Calculated properties

We ran r2SCAN+SOC on the (010) surface plane of GeSc3Te2 (space group C2/c) (6.0 Å film) (remark: doubtful: it includes the strain energy of another functional's geometry) and found that its surface energy σ is 1.40 J/m^2.